| Formula | Symmetry | Case | Method | Remark | ¹³C hyperfine A-tensor eigenvalue closest to zero [MHz] | Principal ¹³C hyperfine coupling constant of intermediate magnitude [MHz] | Principal ¹³C hyperfine coupling constant of largest magnitude [MHz] | Core spin-polarisation contribution to the ¹³C Fermi contact term [MHz] |
|---|---|---|---|---|---|---|---|---|
| cubic C | Fd-3m | substitutional niobium (Nb_C), charge -1, spin 1, about Td symmetry, nucleus: C with 4 C at 1.52 to 1.54 Å, 5.07 Å from the atom with the most spin, mean of 12 alike | HSE | - | 1.23 | 1.30 | 1.57 | 0.05 |
| 4H-SiC | - | phosphorus–beryllium defect pair (P_C–Be_Si), 4H polytype, charge 0, spin 1/2, on the hexagonal site of Si and the quasi-cubic site of C, about C1 symmetry, nucleus: C with 1 Be at 1.81 Å and 3 Si at 1.85 to 1.86 Å, 3.0 Å from the atom with the most spin | HSE | - | 0.11 | 0.74 | 19.0 | -6.83 |
| α-quartz SiO2 | P3221 | C on Si's site next to interstitial K, charge 0, spin 1/2, about C1 symmetry, nucleus: C with 3 O at 1.31 to 1.38 Å and 1 K at 3.04 Å, part of the defect and with the most spin | HSE | - | 409 | 409 | 619 | -70.3 |
| sapphire (Al2O3) | - | germanium–carbon defect pair (Ge_Al–C_Al), charge +1, spin 1/2, about C3 symmetry, nucleus: C with 3 O at 1.39 Å, part of the defect and with the most spin | HSE | - | 301 | 301 | 541 | -87.9 |
| monoclinic ZrO2 | - | fluorine–carbon defect pair (F_O–C_O), charge 0, spin 1/2, on the O site with 4 Zr at a mean 2.21 Å and the O site with 3 Zr at a mean 2.09 Å, about C1 symmetry, nucleus: C with 4 Zr at 2.20 to 2.27 Å, part of the defect and with the most spin | HSE | this charge is never the stable one | -37.1 | -37.3 | 135 | -67.1 |
| o-HfO2 | Pca2_1 | titanium–carbon defect pair (Ti_Hf–C_O), charge +1, spin 1/2, on the O site with 3 Hf at a mean 2.10 Å, about C1 symmetry, nucleus: C with 1 O at 1.41 Å, 1 Ti at 1.94 Å and 1 Hf at 2.28 Å, part of the defect and with the most spin | HSE | this charge is never the stable one; the electron may be partly the host's own | -0.57 | 11.3 | 172 | -66.4 |
| ZrHfO4 | Pc | yttrium–carbon defect pair (Y_Zr–C_O), polar orthorhombic phase, Hf and Zr in alternate (001) planes, charge 0, spin 1/2, on the O site with 2 Hf and 1 Zr at a mean 2.11 Å, about C1 symmetry, nucleus: C with 1 O at 1.42 Å, 2 Hf at 2.17 to 2.21 Å, 1 Y at 2.52 Å and 1 Zr at 2.73 Å, part of the defect and with the most spin | HSE | this charge is never the stable one | -11.7 | -17.3 | 165 | -67.5 |